DFT-r2SCAN run on Σ3 (111)[1-10] symmetric tilt grain boundary in CsCl-type IrAl, pulled along its normal at 0 K with the lateral lattice held, 32-site bicrystal 4.2 Å across at its narrowest with boundaries 14 Å apart, 450 eV cutoff, strain counted from the clean bicrystal's length finished: distance between the Al-Ir neighbours that the load stretches most (at the highest stress) = 3.65 Å, radius of the largest void, to the nearest nucleus (at the highest stress) = 2.3 Å, largest lateral slip between neighbouring atoms (at the highest stress) = 0.0 Å